amorphous InGaZnO4 (cooled at 3 K/ps), Zn atom (neighbours O at 1.93, 1.97, 2.07 and 2.13 Å; nearest metal Ga at 2.91 Å), defect-free, quenched sample 1 | LAK ΔSCF on r²SCAN geometries (remark: not checked against measurements; a learned potential made the glass) | core-level Zn 2p binding-energy shift (relative to its element's mean in the defect-free film) 0.33 eV